Calculated properties

With SOGGA, we obtain for tetragonal Ti6CBi2 (101) (space group I4/mmm, tetragonal) (19.4 Å thick) a calculated band-gap energy of 0.0 eV.
Calculations on orthorhombic ordered Ta0.5Nb0.5Mo (010) (space group Cmm2, orthorhombic) (4.6 Å thick) with HSE12 yield a calculated band-gap energy of 0.0 eV.
With TASK, we obtain for hexagonal NbNi3 (space group P63/mmc, hexagonal) a calculated band-gap energy of 0.0 eV.
With DFT-r2SCAN, we obtain for triclinic BaAg2SnS3Te (space group P1, triclinic) a calculated band-gap energy of 0.8 eV.
With DFT-HSE06, we obtain for rhombohedral In3Ga2As4Sb (11-20) (space group R3m, rhombohedral) (4.2 Å thick) a calculated band-gap energy of 2.1 eV.
Calculations on the (11-20) surface of HfAuIn (space group P-6m2) (7.0 Å film) with DFT-HSE06 yield a calculated band-gap energy of 0.0 eV.
Calculations on tetragonal HfPd5In4 (101) (space group P4/mmm, tetragonal) (9.7 Å thick) with HSE12s yield a calculated band-gap energy of 0.0 eV.
With DFT-HSE06, we obtain for Na5Cl4Br (space group C2/m) a calculated band-gap energy of 5.8 eV.